DFT results

compound, space group, functional, direction-averaged hole mass mh (harmonic mean) [mₑ]
Zn2TeSe, P3m1, r2SCAN+D3(BJ), 0.279